First-principles data

compound  symmetry  system  functional  remark  result
binding of CH2N5⁻ to [Pb(CH2N5)(H2O)4]⁺ in water to form [Pb(CH2N5)2(H2O)3] and H2O  -  ligand, in any protonation state: 5-aminotetrazolate  PBE0-D3(BJ)/SMD//B3LYP-D4 with 12 explicit outer waters  the same calculation in ωB97M-V/SMD missed its lab check; the method's mean absolute error on like measurements is 3.3 log units  log K for binding at 25 °C -0.4
hydroxylated m-HfO2 (-111) bearing 2.3 on-top OH/nm² and 2.3 bridge-bonded OH/nm²  -  recoil ejection of Hf from the surface, kick along the outward normal to the Hf atom, which has 6 Hf-O bonds to the surface and lies 2.28 Å below the highest atom, 1.31 nm² cell at 0 K, one trajectory after a recoil of 22.24 eV, the departing fragment being the kicked atoms with any ligands that hung on them, less any that have broken away  r2SCAN molecular dynamics  may be off, as the trajectory didn't conserve energy well  kinetic energy associated with the fragment's normal velocity at 109.3 fs 3.70 eV; kinetic energy associated with the fragment's normal velocity at 136.3 fs 2.50 eV; kinetic energy associated with the fragment's normal velocity at 167.8 fs 2.46 eV; kinetic energy associated with the fragment's normal velocity at 200.17 fs 1.94 eV; kinetic energy associated with the fragment's normal velocity at 234.15 fs 1.71 eV; kinetic energy associated with the fragment's normal velocity at 273.15 fs 1.40 eV
a-Zr2Al2O7  -  reaction Zr-O + NH3 → Zr-NH2 + H-O of one molecule with one Zr-O bond, at a single 2.03 Å bond chosen to give a low transition state and a low product, with the attacked Zr bonded to 7 O and the departing O bonded to 1 Al and 2 Zr at 104° and 129° to the bond  PBE0-D3(BJ) on r2SCAN+rVV10 geometries  a learned potential made the glass  calculated Γ-point band gap of the cell before the molecule is introduced 5.81 eV; calculated E_g (supercell, Γ, pre-reaction complex) 5.84 eV
amorphous ZrO2 on amorphous Al2O3  -  O atom (bonded to 1 H at 0.97 Å and 3 Zr at 2.18 to 2.31 Å; bonded to the added H; 4.0 Å into the amorphous ZrO2 from the interface) at interstitial H (charge +1; 4.1 Å into the amorphous ZrO2 from the interface) in a stack  r2SCAN ΔSCF on HSE06 geometries  atoms' shifts narrowly missed their lab check; one small model of the interface  O 1s binding energy shift with respect to the same atom without the defect 2.37 eV
dissociation of Cl from adsorbed SiCl3OC(CH3)(CHC(CH3)(O)), leaving SiCl2OC(CH3)(CHC(CH3)(O))* with Cl* also adsorbed, on the Co/Si-terminated (110) facet of CoSi2  -  -  optB88-vdW//rev-vdW-DF2  the same calculation in rev-vdW-DF2 missed its lab check; a lower, chelated state may have been missed; DFT didn't follow the whole path  transition-state energy relative to the adsorbed reactant 0.53 eV
CHCH(CH)O* fragmentation step giving CHCHO* + CH* on an Ir(100) slab  -  -  harmonic transition-state theory on r2SCAN+rVV10//rev-vdW-DF2  the same calculation in rev-vdW-DF2 missed its lab check on barriers  log10(k_1/s⁻¹), forward step, T = 200 °C 8.2; log10(k_1/s⁻¹), forward step, T = 300 °C 9.1; log10(k_1/s⁻¹), forward step, T = 400 °C 9.8; log10 k_b (s⁻¹ per site, unit coverages) at 300 °C -5.0
clean Ge(100)-p(2×2) with buckled dimers  -  O atom (bonded to C) of intact adsorbed CO, adsorbed at an areal density of 0.78/nm²  r2SCAN ΔSCF on r2SCAN+rVV10 geometries  less sure, as electrons probably drifted into a level that the hole pulls down  O 1s binding energy (referenced to the vacuum level of the adsorbate-free surface, calibrated to one measured line) 538.31 eV
bond scission in a free Ni(CO)2(N2) molecule to form Ni(CO)2 and N2  -  -  CCSD(T)//ωB97X-D3(BJ)  not checked against measurements; some of this molecule's thresholds have a large triples correction  bond dissociation energy D_0 0.69 eV
out-diffusion of B at the tetragonal WSi2(112) surface with Si termination  -  1.2 B atoms/nm², from the lowest-energy site at a depth of 2.15–4.3 Å to the lowest-energy site within 2.15 Å below the surface  r2SCAN+rVV10 + harmonic transition-state theory on rescaled rev-vdW-DF2 geometries and vibrations  not checked against measurements; a lower route may have been missed; the saddle leads to a state with a displaced host atom  common logarithm of the first-order rate constant (s⁻¹) at 200 °C 2.8; common logarithm of the first-order rate constant (s⁻¹) at 300 °C 4.6; common logarithm of the first-order rate constant (s⁻¹) at 400 °C 5.9
the second transition state in the aqueous oxidation of the Si-Si bond of Si(OH)2-Si on an edge of a ten-atom cage cut from silicon and capped with H, as on a (100) face (a cluster model of silicon) by H2SO5  -  3 further explicit waters, etchant at 1 mol/L, its parts already together, multistep oxidation; at this point: Si-O forms, Si-Si breaks, O-O breaks and 2 H transfers  B3LYP-D4/C-PCM  -  Si–Si distance to the leaving group 2.428 Å; absolute value of the imaginary frequency 443 1/cm
decomposition of surface-bound SiH3OC(CH3)(CHC(CH3)(O)) to adsorbed acetylacetonate and adsorbed SiH3 on platinum (111)  -  acac: acetylacetonate  optB88-vdW//rev-vdW-DF2  the same calculation in rev-vdW-DF2 missed its lab check; the path may rise further; it probably has a faster way to split; only an estimate, as no saddle converged; further bonds break past the saddle; the top lies below the separated reactants or products  apparent activation barrier, referenced to the gas-phase reactant -1.27 eV
aqueous-phase deprotonation step [Ge(C3H2O4)2(H2O)2] → [Ge(C3H2O4)2(OH)(H2O)]⁻ + H⁺  -  ligand, in any protonation state: malonate  ωB97M-V/SMD//B3LYP-D4 with no outer waters and a literature proton hydration energy  this method missed its lab check; the method's mean absolute error on like measurements is 4.1 log units  pKa (25 °C) -6.7; standard Gibbs free energy change for the reaction at 25 °C -38.3 kJ mol⁻¹
dangling bond on a Ga atom bonded to three N, with F added, near the interface of SiO2 on GaN(1-100)  -  GaN side of interface 1, d = 0.6 Å  DFT-r2SCAN  one site in one model; shallow levels aren't counted; a lower structure may be missing  q (E_VBM ≤ E_F ≤ E_CBM, GaN) 0.00 e
the reaction H2O2* → OOH* + H* on Mo(110) precovered with 10.7 O per nm²  -  1.12 nm² cell  r2SCAN+rVV10//rev-vdW-DF2  the same calculation in rev-vdW-DF2 missed its lab check on clean surfaces' barriers; the layer has a lower arrangement that the search missed; only an estimate, as no saddle converged; the clean surface's value is doubtful  transition-state energy relative to that on the clean surface, both referenced to the gas phase 0.78 eV
amorphous indium gallium zinc oxide with an atomic ratio of In:Ga:Zn = 5:1:6  -  In atom (bonded to 5 O; 3.54 Å from the defect) at two interstitial H from a split H2 (charge 0; as one H on metal and a hydroxyl; the metals nearest to either H are Zn at 1.7 Å, Zn at 1.8 Å, In at 2.7 Å, Zn at 2.7 Å and Zn at 2.7 Å)  HSE06 on r2SCAN geometries  such values missed their lab check, which had only other elements; a learned potential made the glass  ¹¹⁵In C_Q 191 MHz
cubic Zn7MgSe8  F-43m  substitutional niobium on the magnesium site (Nb_Mg), ordered alloy  DD-RSH-CAM  less sure for a partly filled d or f shell  ε(+2/+1) − E_v 0.74 eV; E_c − ε(+2/+1) 2.46 eV; ε(+1/0) − E_v 2.71 eV; E_c − ε(+1/0) 0.49 eV
single magnesium adatom at the B-type step edge, with its triangular microfacet, on copper (111)  -  -  transition-state theory on RPBE with r2SCAN+rVV10's prefactor  the same calculation in r2SCAN+rVV10 missed its lab check on barriers; only a scale, as the barrier is under 3 kT  per-path rate constant for hopping along the foot of the step at 400 °C 1.6e+11 s⁻¹
sphalerite zinc(II) selenide  -  substitutional palladium on the zinc site (Pd_Zn)  r2SCAN with HSE06 band edges  -  no-phonon line energy for hole trapping by the defect in charge state -1 1.43 eV; reorganization energy for hole capture by the q = -1 defect 0.23 eV; average phonon energy for hole capture in charge state -1 20 meV; lower limit of the Huang-Rhys parameter for hole capture at q = -1 11.3; classical activation energy for non-radiative capture of a hole by the defect with charge -1 1.60 eV; FWHM at 300 K of the luminescence from hole capture by a centre of charge -1 0.26 eV
amorphous gallium-zinc oxide (5:1 Ga:Zn)  -  Zn atom (bonded to 4 O; 3.74 Å from the defect) at interstitial H (charge -1; as a hydroxyl; nearest metals Ga at 2.3 Å, Ga at 2.4 Å, Ga at 2.6 Å, Zn at 2.7 Å and Ga at 3.1 Å)  DFT-r2SCAN  not checked against measurements; a learned potential made the glass; metals trap two of the electrons; without the cell's charged background, about 0.2 eV higher per unit of positive charge; with the core hole its sign may differ  Zn 1s XPS binding energy shift (initial-state approximation) referenced to the mean of all Zn sites in the defect-free film 0.48 eV; initial-state contribution to the Zn 1s binding energy shift, referenced to the same atom with no defect present 0.04 eV
Pca2₁ HfO2 with 3.12% Sr on cation sites, compensated by vacancies on 1.56% of O sites  -  (001)-oriented film at +2% epitaxial strain, biaxial, one Hf31SrO63 special quasirandom structure, uniform switching through the t-phase  r2SCAN+rVV10  the tetragonal structure is no minimum here, so the path may pass by others  average anion displacement relative to the cations 0.491 Å; effective charge per anion over the polarisation reversal path -1.86 e
amorphous gallium-zinc oxide (1:5 Ga:Zn)  -  O atom (bonded to 1 Ga and 2 Zn; 1.59 Å from the defect) at interstitial H (charge -1; as a hydroxyl; nearest metals Zn at 2.4 Å, Ga at 2.4 Å, Zn at 2.5 Å, Zn at 2.7 Å and Zn at 2.7 Å)  HSE06 on r2SCAN geometries  such values missed their lab check; a learned potential made the glass; metals trap two of the electrons, and in HSE06 such forms are almost never as stable as charge +1; includes a lasting rearrangement of the glass  nuclear quadrupole coupling constant C_Q of ¹⁷O 4.08 MHz
N on O's site near the interface of Al2O3 on GaN(0001)  -  1.1 Å into the amorphous Al2O3 from interface 2, the N face, (000-1), of GaN against Al2O3, at a site bonded to 3 Al  DFT-HSE06  one site in one model; this method missed its lab check  defect transition level above the valence band of GaN for charge 0 → -1, without lattice relaxation after the transition 2.90 eV; ionic relaxation energy in charge state -1 after a vertical transition from charge state 0 0.98 eV; defect transition level above the valence band of GaN for charge -1 → 0, without lattice relaxation after the transition 0.98 eV; ionic relaxation energy in charge state 0 after a vertical transition from charge state -1 0.94 eV; mass-weighted structural difference between the equilibrium geometries in charge states 0 and -1 1.4 amu^½ Å
aqueous half-reaction [Ce(C2O4)(H2O)6]²⁺ + H2O + e⁻ ⇌ [Ce(C2O4)(H2O)7]⁺  -  ligand, in any protonation state: oxalate  r2SCAN-D4/SMD//B3LYP-D4 with no outer waters and a literature proton hydration energy  the same calculation in ωB97M-V/SMD missed its lab check; the method's mean absolute error on like measurements is 0.26 V; Ce's f orbital was held fixed, which can move it by several kJ/mol  standard redox potential (vs. SHE) 0.99 V
hexagonal lanthanum(III) oxide  -  yttrium-nitrogen pair (Y_La–N_O), charge 0, spin 1/2, on the O site with 6 La at a mean 2.73 Å, about Cs symmetry, nucleus: La with 6 O at 2.35 to 2.73 Å and 1 N at 2.87 Å, 2.87 Å from the atom with the most spin  DFT-HSE06  the isotropic part lacks core polarization  principal ¹³⁹La hyperfine coupling of smallest magnitude -7.45 MHz; intermediate-magnitude principal value of the ¹³⁹La hyperfine tensor -14.4 MHz; largest-magnitude principal value of the ¹³⁹La hyperfine tensor -17.2 MHz